Calculated properties

A K dopant on an Al site in normal spinel Al2MgO4 was studied in HSE06 (remark: a charge may not be stable; the host's gap may be too narrow), where its (1+/2+) charge transition level above the VBM equals 0.11 eV and its (1+/2+) charge transition level below the CBM equals 7.07 eV.
A W dopant on an In site neighboring a N dopant on an O site in bixbyite In2O3 (#206) (in its lowest form at each charge) was studied in DD-r2SCAN (remark: the pair may not be bound; not checked against measurements), where its (2+/4+) charge transition level above the VBM equals 0.85 eV, its linear pressure coefficient of ε(+4/+2) − E_VBM equals -30 meV/GPa and its pressure coefficient of E_C − ε(+4/+2) equals 65 meV/GPa.
Within DD-r2SCAN, a La dopant on a Hf site neighboring a C dopant on an O site in monoclinic HfO2 (#14) (on the O site with 4 Hf neighbours at a mean 2.20 Å, net spin 0 μB at charge -1 and 1 μB at charge -2, in a metastable form at charge -1) (remark: a lower electronic state was found) is found to have a (2−/1−) charge transition level above the VBM of 2.99 eV and a (2−/1−) charge transition level below the CBM of 3.59 eV.
F on O's site next to Ga on Al's site in θ-Al2O3 (C2/m) (in its lowest form at each charge) was studied in r2SCAN (remark: the pair may not be bound; not checked against measurements), where its (1−/1+) charge transition level above the VBM equals 4.35 eV, its linear pressure coefficient of ε(+1/-1) − E_VBM equals 12 meV/GPa and its pressure coefficient of E_C − ε(+1/-1) equals 33 meV/GPa.